Relaxed structures from a DFT study of F on O's site next to N on O's site in SnO (P4/nmm)

They can include metastable forms, forms that only their symmetry keeps from distorting, and reference structures, such as a clean host or a free molecule. Many lattices were held, and may come from another functional. Learned potentials proposed many of the starting structures, and made any amorphous part.

A supercell with the defect (1 F, 1 N, 58 O and 60 Sn atoms), relaxed in r2SCAN:
120
Lattice="-3.8079 -7.6159 9.8774 7.6159 3.8079 9.8774 -7.6159 11.4238 0" pbc="T T T"
Sn -2.843 4.735 1.155
Sn -6.731 8.714 1.185
Sn -0.948 -0.955 3.783
Sn -4.761 2.853 3.796
Sn -0.952 2.86 3.774
Sn -4.765 6.662 3.78
Sn -0.959 6.666 3.787
Sn -4.757 10.483 3.788
O -0.947 -2.85 4.939
O -2.852 -0.952 4.924
O 0.952 -0.942 4.937
O -0.955 0.947 4.919
O -4.761 0.955 4.944
O -2.855 2.855 4.935
O 0.946 2.857 4.936
O -4.766 4.748 4.948
O -0.955 4.762 4.934
O -6.663 6.663 4.945
O -2.863 6.657 4.942
O -4.761 8.573 4.922
O -0.963 8.565 4.948
O 2.863 0.959 4.964
O -2.856 10.479 4.95
Sn -2.857 -2.855 6.084
Sn -2.851 0.948 6.085
Sn 0.946 0.956 6.096
Sn -6.668 4.76 6.098
Sn -2.857 4.758 6.094
Sn 0.949 4.763 6.089
Sn -6.658 8.571 6.092
Sn -2.865 8.566 6.097
Sn -2.849 12.379 6.1
Sn -4.716 -0.957 8.726
Sn -0.945 -0.95 8.735
Sn -4.762 2.845 8.733
Sn -8.566 2.862 8.721
Sn -0.96 2.853 8.717
Sn 2.861 2.854 8.716
Sn -8.551 6.669 8.714
Sn -4.771 6.673 8.723
Sn -0.966 6.694 8.725
Sn 2.863 6.653 8.718
Sn -4.802 10.472 8.719
Sn -1.105 10.543 8.694
Sn -0.955 14.218 8.727
O -8.603 0.898 9.836
O 2.847 0.958 9.844
O -2.843 -4.759 9.86
O -4.748 -2.87 9.872
O -0.948 -2.858 9.882
O -6.633 -0.966 9.861
O -2.848 -0.954 9.895
O 0.946 -0.952 9.899
O -4.76 0.948 9.894
O -0.949 0.954 9.883
O -6.683 2.839 9.886
O -10.415 2.927 9.906
O -2.858 2.852 9.882
O 0.946 2.86 9.865
O 4.732 2.888 9.874
O -8.539 4.787 9.868
O -4.76 4.756 9.873
O -0.964 4.764 9.86
O 2.839 4.771 9.877
O 6.668 4.766 9.912
O 0.941 6.647 9.888
O -6.66 6.665 9.883
O -2.852 6.687 9.877
O 4.754 6.662 9.87
O -4.79 8.552 9.882
O -0.916 8.612 9.916
O 2.846 8.572 9.884
O -2.932 10.429 9.855
F 1.025 10.392 9.874
N -0.917 12.344 9.88
Sn -2.845 -6.625 11.038
Sn -2.849 -2.869 11.033
Sn 0.951 -2.865 11.047
Sn -6.689 0.95 11.028
Sn -2.849 0.957 11.046
Sn 0.975 0.959 11.028
Sn 4.822 0.965 11.029
Sn 0.945 4.727 11.028
Sn -6.667 4.767 11.034
Sn -2.854 4.762 11.025
Sn 4.762 4.751 11.031
Sn -2.869 8.575 11.037
Sn 0.95 8.431 11.076
Sn 2.856 2.855 13.643
Sn -0.947 -4.757 13.672
Sn -0.952 -0.954 13.66
Sn 2.858 -0.955 13.653
Sn -4.766 2.853 13.667
Sn -0.958 2.852 13.656
Sn -4.762 6.672 13.671
Sn -0.958 6.662 13.671
Sn -0.951 10.476 13.662
O 0.956 -4.76 14.835
O -0.954 -2.856 14.818
O 2.859 -2.854 14.832
O -2.859 -0.951 14.809
O 0.95 -0.949 14.817
O 4.765 -0.946 14.81
O -0.949 0.954 14.811
O 2.853 0.955 14.801
O -2.862 2.852 14.813
O 0.948 2.859 14.807
O -4.761 4.759 14.815
O -0.959 4.756 14.814
O -2.852 6.663 14.822
O 0.945 6.652 14.825
O -0.947 8.568 14.808
Sn 0.955 -2.851 15.987
Sn -2.859 0.95 15.974
Sn 0.956 0.95 15.953
Sn -2.862 4.756 15.972
Sn 0.95 4.752 15.964
Sn -2.854 8.571 15.981
Sn 2.863 -0.982 18.6
Sn -0.812 2.844 18.557
